Computed values

compound & space group & system & method & remark & result \\
\hline
Ru & No. 194 & F–F complex, with each F sitting off-centre in its own Ru vacancy,, 96 sites, pair separation 2.60 Å, site-to-site distance 4.27 Å, 3 host atoms adjacent to both, each F 3-fold coordinated by Ru & PBEsol on rescaled r²SCAN geometries & the same calculation in r2SCAN missed its lab check on indium's pairs in Cu and Ag; may include binding to the vacancy beside F & E$_{b}$ (positive if bound) 0.112 eV \\
one B atom on free-standing monolayer h-BN with a four-atom hole (one N and its three neighbours) whose 6 rim atoms are replaced by O & - & - & RPBE-D3(0) on r²SCAN+rVV10 geometries & barely checked against measurements & binding energy at the most stable site (relative to the free atom, positive if bound) 2.45 eV; deepest-site energy with respect to the adsorbed atom on the undefected layer -1.88 eV \\
NiSi & No. 62 & aluminum–carbon pair, where aluminum replaces silicon and carbon is displaced from the center of a vacant nickel site,, MnP structure, supercell of 96 lattice sites, interatomic distance 4.11 Å, site-to-site distance 4.09 Å, 1 shared host neighbour(s), C bonded to 4 Si and 1 Ni & DFT (r2SCAN) & not checked against measurements; may include binding to the vacancy beside C; the interaction reaches far, so further shells and periodic images may matter & E$_{b}$ (positive if bound) 0.080 eV \\
one Re atom on free-standing monolayer 1T-TiS2 with two S vacancies, one in each face and as close as they can be & - & - & HSE06+rVV10 on r²SCAN+rVV10 geometries & the same calculation in r2SCAN+rVV10 missed its lab check; includes a lasting relaxation of the sheet; the empty opening is metastable; a lower state that displaces an atom of the sheet isn't counted & binding energy at the most stable site, relative to the free atom (positive = bound) 4.91 eV; energy of the most strongly bound site measured from the adatom state on the pristine sheet -0.62 eV \\
Ir & No. 225 & Cu_Ir-N_i pair, 3.20 Å pair in a 108-site cell, 2 host atoms common to both first shells, N–Ir coordination number 4 & PBEsol on rescaled r²SCAN geometries & not checked against measurements & E$_{b}$ (positive if bound) 0.087 eV \\
Rh & No. 225 & Cu_Rh-C_i pair, 2.01 Å pair in a 108-site cell, 4 host atoms common to both first shells, C–Rh coordination number 5 & RPBE on rescaled r²SCAN geometries & not checked against measurements & E$_{b}$ (positive if bound) 0.015 eV \\
RuAl & No. 221 & Si_Al-O_i pair, CsCl-type, 108 sites, 4.46 Å separation, no host atom shared as a neighbour, O surrounded by 2 Al and 2 Ru & RPBE on rescaled r²SCAN geometries & not checked against measurements & E$_{b}$ (positive if bound) 0.006 eV \\
Cu & No. 225 & Mn_Cu-O_i pair, 3.05 Å pair in a 108-site cell, 3 host atoms common to both first shells, O–Cu coordination number 6 & DFT (r2SCAN) & not checked against measurements & E$_{b}$ (positive if bound) -0.002 eV \\
Mo & No. 229 & substitutional Cu-P pair (both on Mo sites), separated by 3.29 Å, their lattice sites by 3.15 Å, 4 host atoms adjacent to both, 108-site supercell & PBEsol on rescaled r²SCAN geometries & the same calculation in r2SCAN missed its lab check on indium's pairs in Cu and Ag & E$_{b}$ (positive if bound) 0.157 eV \\
W & No. 229 & Al_W-O_i pair, 108-atom host supercell, defects separated by 1.76 Å, no host atom adjacent to both, 5 tungsten atoms next to the oxygen & RPBE on rescaled r²SCAN geometries & not checked against measurements; the interaction reaches far, so further shells and periodic images may matter & E$_{b}$ (positive if bound) 1.282 eV \\
Al & No. 225 & Co_Al-O_i pair, 108-site supercell, pair separation 4.41 Å, 1 common host neighbor, O coordinated by 4 Al & PBEsol on rescaled r²SCAN geometries & not checked against measurements; too high if the lone guest has a lower state with a moment; may not be converged with the k-mesh & E$_{b}$ (positive if bound) 0.011 eV \\
one N atom on free-standing monolayer h-BN with a four-atom hole (one N and its three neighbours) & - & - & HSE06-D3(BJ) on r²SCAN+rVV10 geometries & barely checked against measurements & binding energy at the most stable site (relative to the free atom, positive if bound) 7.35 eV; energy relative to ½ N$_{2}$, at its deepest site -2.48 eV; deepest-site energy with respect to the adsorbed atom on the undefected layer -7.15 eV \\
one Ca atom on suspended single-layer 1T-PtSe$_{2}$ with a closest-spaced pair of V_Se, one per face & - & - & HSE06+rVV10 on r²SCAN+rVV10 geometries & the same calculation in r2SCAN+rVV10 missed its lab check & binding energy at the most stable site, relative to the free atom (positive = bound) 4.87 eV; energy at the top of the pass-through barrier, relative to the atom far from the sheet -3.63 eV; energy of the most strongly bound site measured from the adatom state on the pristine sheet -2.18 eV; E$_{TS}$ for penetration vs. adatom on the pristine sheet -0.94 eV \\
Co & No. 225 & Mn_Co-O_i pair, 1.94 Å pair in a 108-site cell, 4 host atoms common to both first shells, O–Co coordination number 5 & DFT (r2SCAN) & not checked against measurements; r2SCAN overstates cobalt's moment; the functionals find different magnetic states & E$_{b}$ (positive if bound) 0.287 eV \\
one Zr atom on free-standing monolayer 1H-MoS2 with O in place of both S atoms of one column & - & - & rev-vdW-DF2 on r²SCAN+rVV10 geometries & the same calculation in r2SCAN+rVV10 missed its lab check; a lower state that displaces an atom of the sheet isn't counted & binding energy at the most stable site, relative to the free atom (positive = bound) 4.44 eV; energy of the most strongly bound site measured from the adatom state on the pristine sheet -1.04 eV \\